First-principles data

W4Mo5 intermetallic (No. 139), (110) surface plane, film thickness 13.3 Å
functional: DFT (PBEsol)
N(E) within ~0.2 eV of E_F: 0.682 states/eV per atom